Computed values

## NbOBr₂ (#5), neutral O vacancy, O-rich limit
r2SCAN+rVV10 results
unrelaxed formation energy E_f: 6.34 eV

## SiS2 (P21/c), O on S's site, site 4e at 0.25 0.14 0.49
r2SCAN+rVV10 with HSE06 band edges results
zero-phonon transition energy for electron capture by the q = +1 defect: 3.91 eV
relaxation energy for electron capture in charge state +1: 0.46 eV
average vibrational quantum for electron capture by a centre of charge +1: 48 meV
lower bound on the Huang–Rhys factor S for electron capture in charge state +1: 9.6
classical ΔEb for nonradiative electron capture at charge +1: 6.52 eV
emission peak energy for radiative electron capture in charge state +1: 3.45 eV

## HfSiO₄ (#141), P atom occupying a Si lattice site adjacent to a B atom occupying a Si lattice site
PBE0 results
remark: some electrons of B_Si–P_Si(-4) may be the host's own; B_Si–P_Si(-4) may not be converged; some electrons of P_Si(-3) may be the host's own
binding energy Eb for B_Si (q = -1) + P_Si (q = -3) → (B_Si–P_Si) (q = -4) (positive = bound): -0.53 eV

## Fe3Ge2 (R-3m), (10-11) surface, ending in FeGe over Ge
r²SCAN results
tensile surface stress τ averaged over in-plane directions: 1.8 N/m